| Compound | Case | Method | Remark | Result |
|---|---|---|---|---|
| bare CoSi2(111), ending in a Si-Co-Si trilayer | reaction HfCl4 → HfCl3* + Cl* at a full inhibitor layer of (dimethylamino)trimethylsilane (bound by SiMe3(NMe2) → SiC5H14N* + H*; 2.7 per nm²), less one molecule per cell,, 1.10 nm² cell, gas at 10 Pa | transition-state theory on optB88-vdW//r2SCAN+rVV10 | not checked against measurements; from a constrained structure, not a true saddle; the top may be a constrained point on the way into the layer; with estimated vibrations | log10 of the reverse rate constant in s⁻¹ at 250 °C 10.1; log10 of the site-normalized forward reaction rate in s⁻¹ at 250 °C, treating the reaction as irreversible 4.0 |
| amorphous WO3 with 4.1 OH per nm² (a model of tungsten's native oxide), carrying the product of O-H* + Mo(MeCp)(CO)2(NO) → O-Mo(CO)2(NO)* + MeCpH | reaction Mo(CO)2(NO)* + H2 → Mo(CO)(NO)(H2)* + CO, 1.46 nm² cell, gas at 10 Pa | transition-state theory on r2SCAN+rVV10 | not checked against measurements; an approximate top, which may be no true saddle; one patch of a glass that a learned potential made; the precursor's own reaction is doubtful | log10 of the reverse rate constant in s⁻¹ at 250 °C 10.9; lg of the reactive collision probability at the surface at 250 °C -13.3 |
| amorphous Si3N4 with 4.3 NH2 and 4.3 NH per nm² | reaction N-H* + Ir(MeCp)(chd) → N-Ir(chd)* + MeCpH (Ir(MeCp)(chd) = (1,3-cyclohexadiene)(methylcyclopentadienyl)iridium), 1.16 nm² cell, gas at 10 Pa | transition-state theory on rev-vdW-DF2//r2SCAN+rVV10 | this method missed its lab check on sticking probabilities; a higher saddle may lie on the way; includes a surface proton's move; its edge-sharing tetrahedra may be unusually reactive; one patch of a glass that a learned potential made; the slab has a lower form | log10 of the reverse rate constant in s⁻¹ at 250 °C 8.0 |
| bare Cu(111) slab | reaction [C4H9N]H* + RuO4 → [C4H9N]ORuO2(OH)* at a full inhibitor layer of butylamine (bound by BuNH2 → C4H10N* + ½ H2; 6.1 per nm²), 1.48 nm² cell, gas at 10 Pa | transition-state theory on rev-vdW-DF2//r2SCAN+rVV10 | not checked against measurements; an unconfirmed saddle; with estimated vibrations | log10 of the reverse rate constant in s⁻¹ at 250 °C -0.7 |
| non-crystalline HfO2 with 6.7 surface OH groups per square nanometer | reaction O-H* + MoCl5 → O-MoCl4* + HCl at a full inhibitor layer of acetylacetone (enol) (bound by Hacac + OH* → C5H7O2* + H2O; 3.3 per nm²), 1.19 nm² cell, gas at 10 Pa | transition-state theory on r2SCAN+rVV10 | not checked against measurements; a product has no bond to the surface, and might desorb; a surface atom is drawn up, over an unknown barrier; from a constrained structure, not a true saddle; one patch of a glass that a learned potential made; with estimated vibrations | log10 of the reverse rate constant in s⁻¹ at 400 °C 4.7 |
| bare Mo(110) | reaction C12H28NSi* → CH2* + C11H26NSi* at a full inhibitor layer of (dimethylamino)dimethyl(octyl)silane (bound by SiMe2(nOct)(NMe2) → SiC12H28N* + ½ H2; 2.6 per nm²), 1.54 nm² cell | transition-state theory on r2SCAN+rVV10 | this method missed its lab check on layers' densities and losses; an unconfirmed saddle; the products may lie far above their lowest places; with estimated vibrations | log10 of the reverse rate constant in s⁻¹ at 250 °C 6.7 |
| bare Ru(10-10) slab | reaction Hf(NMe2)4 → C8H23HfN4* + H* (by C-H scission; Hf(NMe2)4 = tetrakis(dimethylamido)hafnium) at a full inhibitor layer of aniline (bound by aniline → C6H6N* + ½ H2; 3.3 per nm²), less one molecule per cell,, 0.92 nm² cell, gas at 10 Pa | transition-state theory on rev-vdW-DF2//r2SCAN+rVV10 | not checked against measurements; its electronic state is in doubt; r2SCAN+rVV10's magnetism here may be an artefact; with estimated vibrations | log10 of the reverse rate constant in s⁻¹ at 250 °C 6.0; lg of the reactive collision probability at the surface at 250 °C -7.4 |
| bare W(110) slab | reaction HfCl4 → HfCl3* + Cl* at a full inhibitor layer of butylamine (bound by BuNH2 → C4H10N* + ½ H2; 6.1 per nm²), 1.48 nm² cell, gas at 10 Pa | transition-state theory on rev-vdW-DF2//r2SCAN+rVV10 | not checked against measurements; a higher saddle may lie on the way; from a constrained structure, not a true saddle; the top may be a constrained point on the way into the layer; with estimated vibrations | log10 of the reverse rate constant in s⁻¹ at 250 °C -0.1 |
| bare Co(0001) slab | reaction C2H3O2* → C2H3O* + O* at a full inhibitor layer of acetic acid (bound by AcOH → C2H3O2* + ½ H2; 6.8 per nm²), 1.47 nm² cell | transition-state theory on optB88-vdW//r2SCAN+rVV10 | r2SCAN+rVV10 missed its lab check on layers' densities and losses; other bonds change too; the products may lie far above their lowest places; with estimated vibrations | log10 of the reverse rate constant in s⁻¹ at 250 °C 12.2 |
| hydroxylated (0001) face of hexagonal La2O3 at an areal OH density of 10.0 nm⁻² | reaction [C6H6N]* + MoO2Cl2 → Cl* + [C6H6N]MoO2Cl at a full inhibitor layer of aniline (bound by aniline + OH* → C6H6N* + H2O; 3.3 per nm²), 1.20 nm² cell, gas at 10 Pa | transition-state theory on HSE06-D3(BJ)//r2SCAN+rVV10 | not checked against measurements; from a constrained structure, not a true saddle; other bonds change too; the constraint may raise the top; the slab has a lower form; the surface has many forms, and lower ones may exist; with estimated vibrations | log10 of the reverse rate constant in s⁻¹ at 400 °C 2.5 |
| bare Pt(111) | reaction C5H7O2* + H2O → Hacac + OH* at a full inhibitor layer of acetylacetone (enol) (bound by Hacac → C5H7O2* + ½ H2; 2.4 per nm²), 1.67 nm² cell, gas at 10 Pa | transition-state theory on optB88-vdW//r2SCAN+rVV10 | r2SCAN+rVV10 missed its lab check on layers' densities and losses; a higher saddle may lie on the way; other bonds change too | log10 of the reverse rate constant in s⁻¹ at 250 °C 5.1 |
| bare TiN(100) surface | reaction Ru(tmm)(CO)3 → Ru(tmm)(CO)2* + CO* (Ru(tmm)(CO)3 = tricarbonyl(trimethylenemethane)ruthenium) at a full inhibitor layer of isopropanol (bound by iPrOH → C3H7O* + ½ H2; 5.0 per nm²), less one molecule per cell,, 1.78 nm² cell, gas at 10 Pa | transition-state theory on r2SCAN+rVV10 | not checked against measurements; from a constrained structure, not a true saddle; the top may be a constrained point on the way into the layer; with estimated vibrations | log10 of the reverse rate constant in s⁻¹ at 250 °C 8.1 |
| amorphous Al2O3 at an OH density of 7.2 nm⁻², with the O-Ru(C5H5)* product of RuCp2 + O-H* → O-Ru(C5H5)* + CpH | reaction Ru(C5H5)* + H2 → RuH(C5H5)* + H* (with that H on an atom that held the fragment), 1.11 nm² cell, gas at 10 Pa | transition-state theory on optB88-vdW//r2SCAN+rVV10 | not checked against measurements; one patch of a glass that a learned potential made; the slab has a lower form | log10 of the reverse rate constant in s⁻¹ at 250 °C 8.5 |
| non-crystalline InGaZnO4 with 6.9 surface OH groups per square nanometer | reaction MoOCl4 → MoOCl3* + Cl*, 1.16 nm² cell, gas at 10 Pa | transition-state theory on HSE06-D3(BJ)//r2SCAN+rVV10 | r2SCAN+rVV10 missed its lab check on sticking probabilities; a higher saddle may lie on the way; one patch of a glass that a learned potential made; other bonds change too; the slab has a lower form | log10 of the reverse rate constant in s⁻¹ at 250 °C 10.4 |
| hydroxylated m-ZrO2(-111) with 4.5 × 10¹⁴ bridging OH/cm² | reaction [C2H5O]* + MoCl5 → Cl* + [C2H5O]MoCl4 at a full inhibitor layer of ethanol (bound by EtOH + OH* → C2H5O* + H2O; 4.5 per nm²), 1.33 nm² cell, gas at 10 Pa | transition-state theory on HSE06-D3(BJ)//r2SCAN+rVV10 | not checked against measurements; from a constrained structure, not a true saddle; in the adsorbed product the ligand only bridges to the surface; the top may be a constrained point on the way into the layer; with estimated vibrations | log10 of the reverse rate constant in s⁻¹ at 400 °C 0.0 |
| amorphous TiO2 at an OH density of 4.1 nm⁻², with the O-Ru(C5H5)(CO)2* product of RuCpEt(CO)2 + O-H* → O-Ru(C5H5)(CO)2* + C2H6 | reaction Ru(C5H5)(CO)2* + H2 → RuH(C5H5)(CO)2* + H* (with that H on an atom that held the fragment), 1.46 nm² cell, gas at 10 Pa | transition-state theory on HSE06-D3(BJ)//r2SCAN+rVV10 | not checked against measurements; a product has no bond to the surface, and might desorb; one patch of a glass that a learned potential made; other bonds change too | log10 of the reverse rate constant in s⁻¹ at 250 °C -4.6 |
| bare cubic TaN(100), distorted | reaction C4H10O3P* + H2O → BuPO3H2 + OH* at a full inhibitor layer of butylphosphonic acid (bound by BuPO3H2 → PC4H10O3* + ½ H2; 5.2 per nm²), 1.54 nm² cell, gas at 10 Pa | transition-state theory on optB88-vdW//r2SCAN+rVV10 | r2SCAN+rVV10 missed its lab check on layers' densities and losses; other bonds change too; the ideal slab's distortion is peculiar to this cell; the reference surface relaxed to a lower form | log10 of the reverse rate constant in s⁻¹ at 250 °C 10.8 |
| α-cristobalite SiO2(101) with 4.9 single silanols per nm² | reaction O-H* + HfCl4 → O-HfCl3* + HCl at a full inhibitor layer of (dimethylamino)trimethylsilane (bound by SiMe3(NMe2) + H* → SiC3H9* + C2H7N; 2.5 per nm²), 1.63 nm² cell, gas at 10 Pa | transition-state theory on ωB97M-V//r2SCAN+rVV10 | not checked against measurements; from a constrained structure, not a true saddle; the true top may be higher; with estimated vibrations | log10 of the reverse rate constant in s⁻¹ at 250 °C 12.9 |
| hydroxylated wurtzite ZnO(0001) (5.6 bridging OH/nm²) | reaction MoCl5 → MoCl3* + Cl* + Cl* (in which further bonds part too), 1.08 nm² cell, gas at 10 Pa | transition-state theory on r2SCAN+rVV10 | this method missed its lab check on sticking probabilities; a lower path may exist; other bonds change too; the polar slab has an unscreened field | log10 of the reverse rate constant in s⁻¹ at 250 °C -2.2; lg of the reactive collision probability at the surface at 250 °C 0.0 |
| Cl-capped silicon (100)-(2×1) surface, one Cl on each atom of the dimers | reaction Cl* + Hf(NEtMe)4 → NEtMe* + HfCl(NEtMe)3 (Hf(NEtMe)4 = tetrakis(ethylmethylamido)hafnium), 1.18 nm² cell, gas at 10 Pa | transition-state theory on optB88-vdW//r2SCAN+rVV10 | r2SCAN+rVV10 missed its lab check on sticking probabilities; a lower path may exist | log10 of the reverse rate constant in s⁻¹ at 250 °C 11.9; lg of the reactive collision probability at the surface at 250 °C -12.6 |
| bare Rh(111) slab | reaction Ru(tmm)(CO)3 → C7H5O3Ru* + H* (by C-H scission; Ru(tmm)(CO)3 = tricarbonyl(trimethylenemethane)ruthenium) at a full inhibitor layer of (dimethylamino)trimethylsilane (bound by SiMe3(NMe2) → SiC5H14N* + ½ H2; 2.0 per nm²), less one molecule per cell,, 0.99 nm² cell, gas at 10 Pa | transition-state theory on r2SCAN+rVV10 | not checked against measurements; r2SCAN+rVV10's magnetism here may be an artefact; with estimated vibrations | log10 of the reverse rate constant in s⁻¹ at 250 °C 6.8; lg of the reactive collision probability at the surface at 250 °C 0.0 |
| hydroxylated rutile SnO2(110), with 4.7 terminal OH and 4.7 bridging OH per nm² | reaction O-H* + RuO4 → O-RuO3(OH)*, 1.29 nm² cell, gas at 10 Pa | transition-state theory on ωB97M-V//r2SCAN+rVV10 | r2SCAN+rVV10 missed its lab check on sticking probabilities; includes a surface proton's move; its electronic state is in doubt; sensitive to the slab's thickness; the product is barely a minimum | log10 of the reverse rate constant in s⁻¹ at 250 °C 12.9 |